{"formula": "corundum (Al2O3)", "case": "Re dopant on an Al site (ReAl), charge -1, spin 1/2, about C1 symmetry, nucleus: Al with 6 O at 1.81 to 1.99 Å, 3.51 Å from the atom with the most spin", "xc": "PBEsol on HSE06 geometries", "²⁷Al nuclear quadrupole coupling constant (NQCC) [MHz]": -3.94, "N↑ − N↓ in the atom's Voronoi cell [electrons]": 0.002}
{"formula": "wurtzite AlN", "case": "Mg–Ti defect pair (MgAl–TiAl), charge +1, spin 1/2, about Cs symmetry, nucleus: Al with 4 N at 1.89 Å, 2.87 Å from the atom with the most spin", "xc": "DD-PBE0 on HSE06 geometries", "²⁷Al nuclear quadrupole coupling constant (NQCC) [MHz]": 1.09, "N↑ − N↓ in the atom's Voronoi cell [electrons]": -0.004}